At the LAK ΔSCF on r2SCAN geometries level, an O atom (neighbours Ga at 1.83 Å (which has 4 O), Ga at 1.94 Å (5 O), Ga at 2.09 Å (5 O); 1.63 Å from the defect) at an O vacancy (charge +2; the missing O was bonded to 3 Ga; nearest metals Ga at 1.9 Å, Ga at 1.9 Å, Ga at 2.0 Å, Ga at 3.1 Å and Ga at 3.2 Å) in amorphous Ga2O3 (remark: not checked against measurements; a learned potential made the glass; without the cell's charged background, about 0.2 eV higher per unit of positive charge) shows a core-level O 1s binding-energy shift (relative to its element's mean in the defect-free film) of 0.45 eV.